Calculated properties

The (110) surface plane of ordered Sn0.25Ge0.75 [No. 122] (4.2 Å film, hydrogen-capped) was studied in r²SCAN, where its E_vac − E_VBM equals 5.03 eV.
Mn2AgAl3 [P4/mmm] was studied in PBEsol, where its speed of sound (shear waves, polycrystal) equals 3.153 km/s and its Debye temperature Θ_D from the average sound velocity equals 437.7 K.
Within PBEsol, Se(O) (next to 2 Ge and 1 Ti) in Ge1 O4 Ti1 [No. 26] (1 in 16) is found to have a computed largest energy gap near the Fermi level of 2.374 eV and a computed gap between the highest occupied and lowest unoccupied levels of 2.374 eV.
Within OFR2, neutral Mg(i) in Ca1 Mg6 Y2 [No. 162] (54-atom cell) is found to have an average DOS within approximately ±0.4 eV of the Fermi level of 0.838 states/eV per atom.
Ca(Mg) (10-fold site) in Al4 Ba1 Mg8 [No. 139] (1 in 32) was studied in PBEsol, where its average DOS within approximately ±0.4 eV of the Fermi level equals 0.423 states/eV per atom.
Within r2SCAN+D3(BJ), Sb(Ti) in Al1 N1 Ti2 [No. 194] (1 in 16) is found to have a substitution energy of 4.76 eV.
ordered Ta0.25Nb0.75P [No. 8] was studied in mTASK, where its average DOS within approximately ±0.4 eV of the Fermi level equals 0.435 states/eV per atom.
Within PBEsol+D3, an ultrathin sheet of I6 In1 Lu1 [No. 5] (1 layer) is found to have a cleaving energy of 0.25 J/m^2.
InGaSe3 [Cmc21] was studied in LDA, where its electron effective mass m* equals 0.10 m₀.
Within HSE06, the (010) surface of FePd5 [Cmmm] (17.2 Å film) is found to have an average DOS within approximately ±0.2 eV of the Fermi level of 0.443 states/eV per atom, a spin polarization ratio near the Fermi energy of -56.85 % and a largest local spin magnetic moment μ_spin of 3.841 μB.
ordered Mg2.5Zn0.5Ga2 [No. 123] was studied in HSE06, where its average DOS within approximately ±0.4 eV of the Fermi level equals 0.307 states/eV per atom.
Neutral Vac(Sn) in Ag2 Au1 Sn1 [No. 123] (32-atom cell, from the pure elements) was studied in PET-OMat-S (machine-learned potential), where its formation enthalpy equals 0.74 eV.